Simulation summary

an O vacancy with 2 neighboring O replaced by 2 N, near the a-La2O3/a-SiO2 interface (0.5 angstroms inside the La2O3 (amorphous) from interface 1) was studied in HSE06 hybrid DFT (remark: one site in one model; a metastable level; this method missed its lab check), where its thermodynamic transition level ε(+1/0) relative to the valence band maximum of amorphous La2O3 equals 0.90 eV.